DFT results

| Crystal | Case | Theory | Remark | Result |
|---|---|---|---|---|
| amorphous indium gallium oxide (In:Ga = 1:1 in atomic ratio) with interstitial oxygen | at a site where it rests at charge 0 as a peroxide ion, with O bonded to In at 2.19 Å, In at 2.24 Å, Ga at 2.33 Å, and O bonded to Ga at 1.87 Å, In at 2.36 Å | DFT-HSE06 | a learned potential made the glass; not checked against measurements, and a related check on crystals missed; the RPA puts such levels lower in energy; one site in one model | transition level below conduction band (0/-2) 0.81 eV |
| splitting of surface-bound SiHOC(CH3)(CHC(CH3)(O)) into surface-bound acac and SiH fragments on the RhSi(011) slab terminated by silicon (structure type MnP, cell edges b < a < c) | acac: acetylacetonate | harmonic transition-state theory on RPBE//rev-vdW-DF2 | - | log10 of the forward rate constant in s⁻¹ (200 °C) 1.9; log10 of the forward rate constant in s⁻¹ (300 °C) 4.1; log10 of the forward rate constant in s⁻¹ (400 °C) 5.6; log10 of the backward rate constant in s⁻¹ (300 °C, per site at unit coverages) 12.9 |